Quantum ESPRESSO (PBE, equivalent core) predicts that the Si–CH2–Si dimer terminated by Br (left) and F (right) has a shift in 2p binding energy of the Si atom on the right of 1.13 eV.